Calculated properties

Crystal; Space group; System; Functional; Surface energy per unit area [J/m2]
Ni2AuSn4; R-3m; (11-20)-oriented surface, 6.3-Å-thick slab; SevenNet-0 (machine-learned potential); 0.57